{"formula": "Ag1 Cu2 P1 S4", "sg": "Pmn21", "xc": "r²SCAN", "crystal density [g/cm3]": 4.45, "energy above the convex hull of competing phases [meV atom⁻¹]": -2, "cohesive energy Ec [eV atom⁻¹]": 3.56}
{"formula": "ErPd2Ge", "sg": "Pnma", "xc": "r²SCAN", "crystal density [g/cm3]": 10.53, "energy above the convex hull of competing phases [meV atom⁻¹]": -12, "density of states at the Fermi energy [per eV per atom]": 0.30}